compound	symmetry	case	method	result
orthorhombic Cu1 Pd1 Rh1 Ti1	Pmmm, no. 47	tantalum substitutional on titanium, sublattice concentration 1/8	GGA-PBEsol	electronic density of states near the Fermi level (within about 0.4 eV) 0.533 states/eV per atom
hexagonal C1 Ga1 Mn1 Ti1	P6₃mc, no. 186	neutral manganese self-interstitial, calculated in a cell of 32 atoms	HSE06	electronic density of states near the Fermi level (within about 0.4 eV) 0.377 states/eV per atom; spin polarization near E_F 18.52 %; maximum local spin moment 3.032 Bohr magnetons